Simulation summary

Crystal	Case	Theory	Remark	Result
a-Si3N4 with 4.3 NH2 sites and 4.3 NH sites per nm² of surface	O atom (bonded to C and Hf, and to Si of the surface) of intact adsorbed Hf(OMe)4, adsorption density 0.86 nm⁻²	r2SCAN+rVV10	one small patch, and a learned potential made the glass; the surface is metastable, as it has a lower form	O–C bond length 1.41 Å; O–Hf bond length 2.22 Å; O–Si bond length to the surface 1.83 Å; perpendicular height above the outermost heavy atom of the adsorbate-free substrate -0.1 Å
amorphous 1:2:1 indium-gallium-zinc oxide	Zn atom (bonded to 4 O; 3.05 Å from the defect) at an O vacancy holding one H (charge -1; as H on metal; the missing O was bonded to 3 Ga; nearest metals In at 1.6 Å, Zn at 1.7 Å, In at 2.6 Å, Ga at 2.7 Å and Zn at 3.9 Å)	r²SCAN	not checked against measurements; a learned potential made the glass; metals trap two of the electrons, and in HSE06 such forms are almost never as stable as charge +1; without the cell's charged background, about 0.2 eV higher per unit of positive charge; with the core hole its sign may differ	Zn 1s BE shift (initial state only) vs. mean Zn BE of the defect-free film -0.37 eV; change in the atom's initial-state Zn 1s binding energy on introducing the defect -0.45 eV
reaction Ni(acac)* + H* → Ni* + Hacac* on Al/Ni-terminated NiAl(110)	Hacac: acetylacetone (enol), acac: acetylacetonate	harmonic transition-state theory on rev-vdW-DF2	this method missed its lab check on barriers; the saddle is only one stage's, and another may be higher; DFT didn't follow the whole path	lg(k_f/s⁻¹) at 200 °C, site-normalised, unit coverages -2.5; lg(k_f/s⁻¹) at 300 °C, site-normalised, unit coverages 0.2; lg(k_f/s⁻¹) at 400 °C, site-normalised, unit coverages 2.1; log10 of the reverse rate constant in s⁻¹ at 300 °C, per site at unit coverages 12.4
pair of neutral Tc and Ru atoms in vacuum	zero of energy at infinitely separated atoms, lowest electronic state obtained	scalar-relativistic Hartree-Fock	not checked against measurements	interatomic potential at 0.3 Å 11142.1 eV; interatomic potential at 0.35 Å 7647.8 eV; interatomic potential at 0.4 Å 5327.5 eV; interatomic potential at 0.45 Å 3752.4 eV; interatomic potential at 0.5 Å 2731.2 eV; interatomic potential at 0.6 Å 1554.8 eV
the reaction Al(Me-amd)Cl* → Al(Me-amd)* + Cl* on Al-terminated RuAl(100)	Me-amd: N,N'-dimethylacetamidinate	RPBE//rev-vdW-DF2	this method puts whole depositions too far uphill	reaction energy with each species adsorbed separately 0.25 eV
SiH2N(CH3)2* on Mo(111)	-	rev-vdW-DF2	this method missed its lab check	ΔE_form (ref. CH4(g), NH3(g), SiH4(g), H2(g)) -1.67 eV
antipolar orthorhombic (Pbca) ZrO2 with Al on 6.25% of the cation sites and compensating vacancies on 1.56% of the O sites	clamped to the polar phase's (111) plane at +2% biaxial strain, in its own lowest orientation, one quasi-random Zr30Al2O63 cell	r²SCAN	not checked against measurements	min(a_pc, b_pc, c_pc) 5.104 Å; intermediate pseudocubic lattice constant 5.121 Å; maximum pseudocubic lattice parameter 5.292 Å
hydroxylated α-Al2O3(0001) slab bearing 15.3 bridging OH per square nanometer of surface	band of the O-H stretch of OH bonded to two Al (the higher in wavenumber of 2 such; one mode per cell) at the reacting site before the step O-H* + SiH3(NSi2H6) → O-SiH3* + disilazane, computational cell 1.4 nm² in area	PBEsol	not checked against measurements; rough, from few k-points	IR band intensity per simulation cell (sum over both field directions parallel to the surface) 5.1 km/mol
amorphous InGaZnO4 of low density (4.75 g/cm³)	O atom (bonded to 2 In and 2 Zn at 1.99 to 2.32 Å), defect-free, quenched sample 8	LAK on r2SCAN geometries	such values missed their lab check; a learned potential made the glass	oxygen-17 quadrupolar coupling C_Q 3.07 MHz
CuCl2(001) facet	ligand transfer Cl* + Zn(C2H5)2 → C2H5* + ZnCl(C2H5), which hands C2H5 to a top Cu atom (originally bonded to 4 Cl), periodic surface cell, 1.67 nm² in area	rev-vdW-DF2//r2SCAN+rVV10	not checked against measurements; a lower magnetic state may exist; its electronic state is in doubt	adsorption energy before reaction (negative if bound) -1.16 eV; reaction energy from the separated reactants to the adsorbed products, before desorption -1.14 eV; reaction energy ΔE = E(separated products) − E(separated reactants), lowest-energy surface structure found -0.89 eV
Sc-substituted wurtzite GaN (25% cation-site substitution)	(0001) layer biaxially strained by -1%, one Ga36Sc12N48 quasirandom cell, no configurational averaging	LDA	not checked against measurements	low-frequency dielectric constant for E ⊥ c, clamped cell 10.47; static dielectric tensor component ε_33 at fixed strain 12.32
amorphous SiO2 with 4.1 OH per nm²	band of the N-C stretch of CH3 bonded to N (mixed with the C-C stretch of CH3 bonded to C; 2 modes per cell) at the reacting site after the step O-H* + O-Hf(NEtMe)3* → (O)2Hf(NEtMe)2* + HNEtMe (earlier: Hf(NEtMe)4 binds at O-H and loses NEtMe as HNEtMe), 1.5 nm² cell	rev-vdW-DF2	not checked against measurements; one small patch, and a learned potential made the glass; the product may have lower forms	I_IR per cell (E ⊥ surface) 140 km/mol
amorphous 2:1:2 indium-gallium-zinc oxide	O atom (bonded to 1 Ga and 3 Zn; 3.01 Å from the defect) at interstitial H (charge +1; as a hydroxyl; nearest metals Ga at 2.3 Å, Ga at 2.5 Å, Zn at 2.7 Å, Ga at 3.3 Å and In at 3.3 Å)	LAK on r2SCAN geometries	such values missed their lab check; a learned potential made the glass; includes a lasting rearrangement of the glass	oxygen-17 quadrupolar coupling C_Q 2.44 MHz
Ag(001)/P4mm-PbZr0.5Ti0.5O3(001)/Ag(001) junction in short circuit	17 cation planes thick, ending in (Zr,Ti)O2, ordered alloy, fcc Ag strained to fit the film, abrupt single-domain model, planes counted from the interface that the polarization points away from	r2SCAN+rVV10	not checked against measurements	layer-resolved out-of-plane cation–anion polar shift (cation layer 13) 0.30 Å; layer-resolved out-of-plane cation–anion polar shift (cation layer 14) 0.40 Å; layer-resolved out-of-plane cation–anion polar shift (cation layer 15) 0.30 Å; layer-resolved out-of-plane cation–anion polar shift (cation layer 16) 0.37 Å; layer-resolved out-of-plane cation–anion polar shift (cation layer 17) 0.34 Å
a-In2O3	no defects	r2SCAN with semicore states	such values missed their lab check, which had only other elements; a learned potential made the glass	mean absolute ¹¹⁵In quadrupolar coupling constant C_Q averaged over 4 quenched samples 212 MHz; mean absolute C_Q(¹¹⁵In), min. of 4 quenched samples 204 MHz; upper end of the range of mean ¹¹⁵In C_Q magnitudes across 4 quenched samples 216 MHz; scatter (1σ) of the mean size of the quadrupole coupling C_Q of ¹¹⁵In (over 4 quenched samples) 5 MHz
a shorted capacitor of wurtzite Al0.67Sc0.33N (0001) between Cu(111) electrodes	8 cation planes thick, ordered alloy with zigzag chains of the rarer cation, fcc Cu strained to fit the film, abrupt single-domain model	PBEsol on r2SCAN+rVV10 geometries	the same calculation in HSE06 missed its lab check	Schottky barrier for electrons Φ_Bn (P away from the contact) 1.37 eV; electron injection barrier at the electrode to which the polarization points 1.11 eV; hole SBH at the interface on the tail side of the polarization vector 1.38 eV; Φ_p (P pointing toward the interface) 1.64 eV